Formula; Case; Theory; Remark; Result
reaction HMe-amd* → Me-amd* + H* on Al/Sc-terminated Al3Sc(111); HMe-amd: N,N'-dimethylacetamidine, Me-amd: N,N'-dimethylacetamidinate; r2SCAN+rVV10//rev-vdW-DF2; not checked against measurements; reaction energy (each species adsorbed separately) -0.57 eV
Si(100)-(2×1):H with one H on each dimer atom; "etch step F2(g) → F (on a further Si and a further Si) + F (on the site's own Si), with the surface's Si-Si parted (the first reaction of F2 near the Si-Si dimer bond of (*Ge)2(*SiH)SiH; Ge in place of two of the site's Si neighbours), A = 1.18 nm² per surface cell"; rev-vdW-DF2//r2SCAN+rVV10; not checked against measurements; reaction energy (from the separated reactants to the product) -5.91 eV
reaction Ti(CH3NCH2)(N(CH3)2)Cl2* → Ti(N(CH3)2)Cl2* + CH3NCH2* on Si-terminated C54-TiSi2(111); -; r2SCAN+rVV10//rev-vdW-DF2; this method puts whole depositions too far uphill; reaction energy (each species adsorbed separately) -0.44 eV
CH3CH* dissociation into CH3* and CH* on the Al/Co-terminated CoAl(110) surface; -; r2SCAN+rVV10//rev-vdW-DF2; "not checked against measurements; the slab's lower magnetic state isn't used"; reaction energy (each species adsorbed separately) -0.28 eV
pristine TiN(100); "reaction Ru(dmbd)(CO)3 → RuC9H10O3* (in which its C bonds to the surface's N; Ru(dmbd)(CO)3 = tricarbonyl(2,3-dimethylbutadiene)ruthenium), slab cell with a surface area of 1.16 nm²"; optB88-vdW//r2SCAN+rVV10; not checked against measurements; reaction energy (from the separated reactants to the adsorbed products) -1.19 eV
reaction Ir(EtCp)(CO)* → Ir(CO)* + (EtCp)* on Ir(111); -; r2SCAN+rVV10//rev-vdW-DF2; this method puts whole depositions too far uphill; reaction energy (each species adsorbed separately) 0.29 eV
reaction Rh(PF3)* → Rh* + PF3* on Si-terminated MnP-type RhSi(011) (axes b < a < c); -; optB88-vdW//rev-vdW-DF2; this method puts whole depositions too far uphill; reaction energy (each species adsorbed separately) 0.68 eV
Hacac* → acac* + H* on the Ru(0001) surface; Hacac: acetylacetone (enol), acac: acetylacetonate; r2SCAN+rVV10//rev-vdW-DF2; not checked against measurements; reaction energy (each species adsorbed separately) -0.67 eV
clean (110) facet of W; "reaction Ru(EtCp)2 → Ru(EtCp)* + EtCp* (Ru(EtCp)2 = bis(ethylcyclopentadienyl)ruthenium) at a full inhibitor layer of pyridine (bound by pyridine → C5H4N* + ½ H2; 4.7 per nm²), less one molecule per cell,, slab cell with a surface area of 1.48 nm²"; r2SCAN+rVV10; "not checked against measurements; a product has no bond to the surface, and might desorb; the inhibitors move aside, over an unknown barrier"; reaction energy (from the separated reactants to the adsorbed products) -0.70 eV
clean (111) facet of Cu; "reaction OctPO3H2 → C8H18O3P* + H* (by O-H scission; OctPO3H2 = octylphosphonic acid), slab cell with a surface area of 1.48 nm²"; RPBE//r2SCAN+rVV10; not checked against measurements; reaction energy (from the separated reactants to the adsorbed products, with the surface annealed) 0.72 eV
a-Al2O3 (7.2 OH/nm²); "reaction Mo(CO)6 → Mo(CO)5* + CO at a full inhibitor layer of acetylacetone (enol) (bound by Hacac + OH* → C5H7O2* + H2O; 3.6 per nm²), slab cell with a surface area of 1.11 nm²"; HSE06-D3(BJ)//r2SCAN+rVV10; "not checked against measurements; a surface atom is drawn up, over an unknown barrier; one patch of a glass that a learned potential made; the slab has a lower form"; "reaction energy (from the separated reactants to the adsorbed products) 1.28 eV; reaction energy (from the separated reactants to the separated products) 1.30 eV"
elementary step CH3C(CH3)CH3* → CH3C(CH2)CH3* + H* on the Ru/Si-terminated (110) surface of RuSi in the CsCl structure type; -; rev-vdW-DF2; not checked against measurements; reaction energy (each species adsorbed separately) -0.07 eV
clean (110) facet of Mo; reaction Ru(chd)(CO)3 → Ru(chd)(CO)2* + CO* (Ru(chd)(CO)3 = tricarbonyl(1,3-cyclohexadiene)ruthenium), slab cell with a surface area of 1.12 nm²; RPBE//r2SCAN+rVV10; not checked against measurements; reaction energy (from the separated reactants to the adsorbed products) -2.54 eV
β-Si3N4(0001) with 6.0 surface NH2 and 6.0 surface NH species per square nanometre; "reaction N-AlMe2* + NH3 + NH3 → N-AlMe(NH2)* + CH4 + NH3 (co-reactant's ligand exchange; following N-H* + AlMe3 → N-AlMe2* + CH4; the grafted Al is bonded to one N and two NH2 of the surface), lateral cell area of 1.50 nm²"; ωB97M-V//r2SCAN+rVV10; "not checked against measurements; other bonds change too"; "reaction energy (from the separated reactants to the separated products) -0.43 eV; reaction energy (from the separated reactants to the adsorbed products, before desorption) -0.97 eV; desorption energy of both gaseous products 0.54 eV"
bond scission in SiClI* yielding SiI* + Cl* on Si-terminated TiSi(210) (axes chosen so that b < c < a); -; optB88-vdW//rev-vdW-DF2; not checked against measurements; reaction energy (each species adsorbed separately) 0.04 eV
Si27C18O45H54 model of porous organosilicate glass (SiCOH) with two methyls for every three silicon atoms; reaction Si-CH3 + H2 → Si-H + CH4 of one molecule with one Si-CH3 bond, single typical site: bond length 1.84 Å, Si under attack with 3 O and 1 C neighbors, departing C with 3 H and 1 Si neighbors and angles to the bond of 111°, 111° and 112°; r2SCAN+rVV10; "this method missed its lab check on reaction energies; the glass is a bond-switching model"; reaction energy (from the free gas and the empty glass, with the by-product removed to the gas, negative if favourable) -0.03 eV
the reaction CH2N* → CH2* + N* on Ni/Si-terminated NiSi(111); -; rev-vdW-DF2; not checked against measurements; reaction energy (each species adsorbed separately) -0.09 eV
a-SiO2 (4.1 OH/nm²); "reaction [C4H12NSi]* + Ru(chd)(CO)3 → [C4H12NSi]Ru(chd)(CO)2* + CO (Ru(chd)(CO)3 = tricarbonyl(1,3-cyclohexadiene)ruthenium) at a full inhibitor layer of bis(dimethylamino)dimethylsilane (bound by SiMe2(NMe2)2 + H* → SiC4H12N* + C2H7N; 2.1 per nm²), less one molecule per cell,, slab cell with a surface area of 1.45 nm²"; r2SCAN+rVV10; "not checked against measurements; one patch of a glass that a learned potential made; the reference layer relaxed to a lower form; the slab has a lower form"; "reaction energy (from the separated reactants to the adsorbed products) 0.57 eV; reaction energy (from the separated reactants to the separated products) 0.75 eV"
the reaction Rh(CH2CHCH2)(CO)2* → Rh(CO)2* + CH2CHCH2* on Al/Rh-terminated RhAl(110); -; RPBE//rev-vdW-DF2; this method puts whole depositions too far uphill; reaction energy (each species adsorbed separately) -0.15 eV
bare amorphous HfO2 surface; "reaction [C6H5N]H* + MoCl5 → [C6H5N]MoCl4* + HCl at a full inhibitor layer of aniline (bound by aniline → C6H6N* + H*; 1.7 per nm²), less one molecule per cell,, slab cell with a surface area of 1.19 nm²"; rev-vdW-DF2//r2SCAN+rVV10; "not checked against measurements; one patch of a glass that a learned potential made; other bonds change too; the reference layer relaxed to a lower form"; "reaction energy (from the separated reactants to the adsorbed products) -2.81 eV; reaction energy (from the separated reactants to the separated products) -1.84 eV"
Ta(NH3)Br3* → Ta(HBr)(NH2)Br2* on the N-terminated ε-TaN(10-11) surface; -; RPBE//rev-vdW-DF2; this method puts whole depositions too far uphill; reaction energy (each species adsorbed separately) 1.36 eV
unpassivated Rh(111) surface; "reaction TiCl3* → TiCl2* + Cl* (further dissociation; following TiCl4 → TiCl3* + Cl*; the grafted Ti is bonded to three Rh of the surface), lateral cell area of 0.99 nm²"; rev-vdW-DF2//r2SCAN+rVV10; "not checked against measurements; its electronic state is in doubt; r2SCAN+rVV10's magnetism here may be an artefact"; "reaction energy 0.14 eV; reaction energy (to the product, at the best site found) -0.08 eV"
CH3CCH2* dissociation to CH2CCH2* and H* on the Mo/N termination of β-Mo2N(001); -; r2SCAN+rVV10//rev-vdW-DF2; not checked against measurements; reaction energy (each species adsorbed separately) -0.42 eV
CH2C* → CH2* + C* on Si-terminated Mo5Si3(110); -; rev-vdW-DF2; not checked against measurements; reaction energy (each species adsorbed separately) 0.80 eV